Simulation summary

Al₃Ti-on-Al₃Ti(110) thermal ALD (Al-terminated starting surface, TiF₄ pulse then AlH(CH₃)₂ pulse), doses: 10 Pa for 2 s then 100 Pa for 10 s, with 5 s purges; a mean-field microkinetic model on RPBE//rev-vdW-DF2 (worse than guessing on published processes) (remark: this model missed its lab check; saturation is unsure, as dense layers rebuild the surface; the cycles deposit an excess of the co-reactant's metal, with solid C favoured; the co-reactant alone keeps depositing its own metal); net GPC (Al, 100 °C): 330 atoms/nm²; net GPC (Ti, 100 °C): 0.0082 atoms/nm²
thermal ABC-type ALD of RuAl (A = RuCl₄, B = Al(CH₃)₃, C = H₂) on Al-terminated RuAl(100), doses: 10 Pa for 2 s then 100 Pa for 10 s then 100 Pa for 10 s, with 5 s purges; a mean-field microkinetic model on optB88-vdW//rev-vdW-DF2 (worse than guessing on published processes) (remark: this model missed its lab check; growth from the precursor alone may be false; saturation is unsure, as dense layers rebuild the surface; unlimited, CVD-like growth from an endless supply of gas, off the film's composition, with solid C favoured; the amount may depend on the film's assumed reach; the co-reactant alone keeps depositing its own metal); net GPC (Al, 400 °C): 18 atoms/nm²; net GPC (Ru, 400 °C): 7.5 atoms/nm²
thermal ALD of RhAl on Al/Rh-terminated RhAl(110) from [RhCl(PF3)2]2, then Al(CH3CH(CH2)CH3)3, doses: 10 Pa for 2 s then 100 Pa for 10 s, with 5 s purges; a mean-field microkinetic model on r2SCAN+rVV10//rev-vdW-DF2 (worse than guessing on published processes) (remark: this model missed its lab check; growth from the precursor alone may be false; saturation is unsure, as dense layers rebuild the surface; growth, with solid C favoured; the co-reactant alone keeps depositing its own metal); net GPC (Al, 300 °C): 28 atoms/nm²; net GPC (Rh, 300 °C): 22 atoms/nm²
NiAl deposition on NiAl(110) (mixed Al/Ni termination) by two-step Ni(PF₃)₄–Al(CH₃CH(CH₂)CH₃)3 thermal ALD cycles, doses: 10 Pa for 2 s then 100 Pa for 10 s, with 5 s purges; a mean-field microkinetic model on optB88-vdW//rev-vdW-DF2 (worse than guessing on published processes) (remark: this model missed its lab check; the cycles deposit an excess of the co-reactant's metal, with solid C favoured; the co-reactant alone keeps depositing its own metal); net GPC (Al, 300 °C): 6.2 atoms/nm²; net GPC (Ni, 300 °C): 0.00 atoms/nm²; net GPC (Al, 400 °C): 380 atoms/nm²; net GPC (Ni, 400 °C): 0.00 atoms/nm²
thermal ALD of IrAl on Al/Ir-terminated IrAl(110) from IrCp(CO)2, then AlCl3, then H2, doses: 10 Pa for 2 s then 100 Pa for 10 s then 100 Pa for 10 s, with 5 s purges; a mean-field microkinetic model on rev-vdW-DF2 (worse than guessing on published processes) (remark: this model missed its lab check; the model has no sink for the precursor's carbon, so any that stays limits growth; self-limited growth, off the film's composition); net GPC (Al, 200 °C): 0.00 atoms/nm²; net GPC (Ir, 200 °C): 3.5 atoms/nm²; net GPC (Al, 300 °C): 1.4 atoms/nm²; net GPC (Ir, 300 °C): 2.2 atoms/nm²
thermal ALD of CoAl on Al/Co-terminated CoAl(110) from CoCp2, then Al(CH3)2Cl, then H2, doses: 10 Pa for 2 s then 100 Pa for 10 s then 100 Pa for 10 s, with 5 s purges; a mean-field microkinetic model on rev-vdW-DF2 (worse than guessing on published processes) (remark: this model missed its lab check; the model has no sink for the precursor's carbon, so any that stays limits growth; no growth of CoAl, with solid C favoured; that may be false, as this functional puts deposition too far uphill); net GPC (Al, 200 °C): 0.00 atoms/nm²; net GPC (Co, 200 °C): 0.00 atoms/nm²
Al₃Ta growth by thermal ALD on aluminum-terminated Al₃Ta(110) from TaCl₅, then the aluminum precursor Al(N(CH₃)₂)3 and finally H₂, doses: 10 Pa for 2 s then 100 Pa for 10 s then 100 Pa for 10 s, with 5 s purges; a mean-field microkinetic model on optB88-vdW//rev-vdW-DF2 (worse than guessing on published processes) (remark: this model missed its lab check; saturation is unsure, as dense layers rebuild the surface; no growth of Al3Ta, with solid TaC favoured; that may be false, as this functional puts deposition too far uphill; not yet steady); net GPC (Al, 100 °C): -0.060 atoms/nm²; net GPC (Ta, 100 °C): 0.036 atoms/nm²